Computed values

1. HfN in Fm-3m, free-standing 0.61 nm diameter [111] nanowire, 20 atoms per repeat, as Hf10N10: RPBE on rescaled r2SCAN geometries (remark: partly reconstructed from the ideal cut; another spin state competes) largest atomic magnetic moment 0.17 μB, lowest atomic magnetic moment (negative if opposed to the largest) -0.05 μB, net sum of the atomic magnetic moments (per 20-atom cell) 0.81 μB
2. aqueous-phase reaction between SiF<sub>3</sub>(CH<sub>2</sub>Cl) and H<sub>2</sub>O forming CH<sub>3</sub>Cl and SiF<sub>3</sub>(OH), undissociated molecules at 1 mol/L in pure water, no explicit solvent: ωB97M-V/SMD//B3LYP-D4 (remark: checked against only a few measurements) Gibbs energy of reaction at 25 °C -110.9 kJ/mol, electronic energy of reaction -98.6 kJ/mol
3. isolated Ag adatom at the B-type step (triangular microfacet) on Hf(0001): transition-state theory on PBEsol (remark: the same calculation in r2SCAN+rVV10 missed its lab check on barriers) rate per path of descending the step by a hop (25 °C) 2.0 s⁻¹, rate per path of descending the step by a hop (100 °C) 480 s⁻¹, rate per path of descending the step by a hop (250 °C) 250000 s⁻¹, rate per path of descending the step by a hop (400 °C) 8e+06 s⁻¹
4. OOH/Ir(111) with 1.9 EtCp nm⁻² preadsorbed, 1.61 nm² cell: RPBE//rev-vdW-DF2 (remark: the same calculation in rev-vdW-DF2 missed its lab check on clean surfaces; an adsorbed state may be short-lived) formation energy (against H2O(g) and H2(g)) 3.75 eV
5. reaction NiCp(NO)* + H* → Ni(NO)* + CpH* on Al-terminated Ni2Al3(10-11): harmonic transition-state theory on r2SCAN+rVV10//rev-vdW-DF2 (remark: the same calculation in rev-vdW-DF2 missed its lab check on barriers; a ligand is bound by another atom than usual; probably too high; only an estimate, as no saddle converged) log10 of the backward rate constant in s⁻¹ (300 °C, per site at unit coverages) -7.9
6. beta-Ga2O3 in C2/m, Li on Ga's site, charge 0, spin 1, on the Ga site with 4 O at a mean 1.84 Å, about C1 symmetry, nucleus: O with 2 Ga at 1.89 to 2.01 Å and 1 Li at 1.94 Å, 2.98 Å from the atom with the most spin: HSE principal ¹⁷O hyperfine value (smallest in size) 33.6 MHz, principal ¹⁷O hyperfine value (middle in size) 34.3 MHz, principal ¹⁷O hyperfine value (largest in size) -156 MHz, core-polarization part of the isotropic ¹⁷O hyperfine coupling 54.3 MHz
7. BN in F-43m, C on N's site next to Si on B's site, charge 0, atom: B with 1 C at 1.55 Å and 3 N at 1.56 to 1.59 Å, 1.5 Å from the defect: HSE06 ΔSCF on r2SCAN geometries (remark: such values missed their lab check, which had only other elements) core-level B 1s binding-energy shift (relative to the perfect crystal) -1.09 eV
8. Ga on Hf's site near the interface of amorphous HfO2 on amorphous InGaZn4O7, 6.0 Å into the amorphous HfO2 from interface 2, at a site bonded to 6 O: HISS (remark: one site in one model; the glass itself may hold the carrier; involves a charge at which the stack's own anions bond to each other; the same calculation in HSE06 missed its lab check) transition level above valence band of amorphous InGaZn4O7 (+2/+1) 0.46 eV
9. zinc-blende GaAs in F-43m, #216, H-vacancy pair (H<sub>i</sub>–V<sub>Ga</sub>), net spin 2 μB at charge 0 and 1 μB at charge -1: HSE (remark: the spin is unsure; from an extrapolated curve; such values missed their lab check) relaxation energy (charge 0, from the geometry of charge -1) 0.15 eV, Huang Rhys factor (charge 0, from the geometry of charge -1) 13
10. bare Ag(111), gain peak (mostly the antisymmetric deformation of CH3 bonded to N) in the infrared difference spectrum (after less before, reacting groups only, field normal to the surface, 20 cm-1 line width) of the step SiMe3(NMe2) → SiMe3* + NMe2*, 1.2 nm² cell: r2SCAN+rVV10 (remark: not checked against measurements; the product may have lower forms) infrared intensity gained (per cell, as that of one line of the same height) 3.1 km/mol
11. wurtzite AlN in P63mc, Hg on Al's site, charge 0, spin 1/2, about C3v symmetry, nucleus: Al with 4 N at 1.89 to 1.90 Å, 2.78 Å from the atom with the most spin: DD-PBE0 on HSE06 geometries quadrupole coupling eQVzz/h of ²⁷Al 1.52 MHz, net spin on the atom (in its Voronoi cell) -0.002 electrons
12. bare Ta(110), surface Ta atom (bonded to 10 Ta, and to 2 Si of the adsorbate; 0.1 Å below the adsorbate-free surface's top heavy atom) beside reacted Si2Cl6 (split into ClSi (on Ta), 5 × Cl (on Ta) and Si (on Ta)), coverage 0.81 per nm²: RPBE ΔSCF on r2SCAN+rVV10 geometries (remark: its lab check passed, but had no case like this; other products may be lower) core-level Ta 4f7/2 binding energy (from the Fermi level, calibrated to one measured line) 21.44 eV, core-level Ta 4f7/2 binding-energy shift (relative to the substrate's own line) -0.12 eV